The reaction SiH3CH3(g) → SiH2CH3* + H* (dissociative adsorption) at two top atoms that surface each other across a trough (bare Si and bare Si) on otherwise hydrogen-terminated Si(110) surface (1.25 nm² supercell) was studied in transition-state theory on rev-vdW-DF2//r²SCAN+rVV10 (remark: r2SCAN+rVV10 missed its lab check on barriers), where its lg(r/s⁻¹) per free surface site, gas → TS, 1 Torr, 400 °C equals 4.0, its lg(r/s⁻¹) per free surface site, gas → TS, 1 Torr, 600 °C equals 3.5, its lg(r/s⁻¹) per free surface site, gas → TS, 1 Torr, 800 °C equals 3.2 and its lg(r/s⁻¹) per free surface site, gas → TS, 1 Torr, 1000 °C equals 3.1.
Within transition-state theory on HSE06-D3(BJ)//r²SCAN+rVV10, the etch step (*O)SiF3 + PF5(g) → *OPF4 + SiF4(g) (PF5 breaking the last Si-O back bond; once the site has reacted with 2 HF) on α-cristobalite SiO2(101) with 4.9 single silanols per nm² (1.63 nm² cell) (remark: r2SCAN+rVV10 missed its lab check on barriers) is found to have a common logarithm of the rate in s⁻¹ per empty site for crossing the barrier from the gas at 1 Torr and 25 °C of -31.1, a common logarithm of the rate in s⁻¹ per empty site for crossing the barrier from the gas at 1 Torr and 250 °C of -18.7, a common logarithm of the rate in s⁻¹ per empty site for crossing the barrier from the gas at 1 Torr and 600 °C of -11.9, a log₁₀[k(25 °C)/s⁻¹] for reaction from the adsorbed complex of -24.8, a log₁₀[k(250 °C)/s⁻¹] for reaction from the adsorbed complex of -10.5 and a log₁₀[k(600 °C)/s⁻¹] for reaction from the adsorbed complex of -2.8.